Calculations on Hf$_{2}$ScRu$_{4}$In in P2/m, monoclinic with r2SCAN+SOC (remark: doubtful: it includes the strain energy of another functional's geometry) yield an energy relative to the composition-weighted average of Hf$_{3}$Ru$_{4}$In and Sc$_{3}$Ru$_{4}$In in their R$\bar{3}$m forms of -14.68 meV/atom.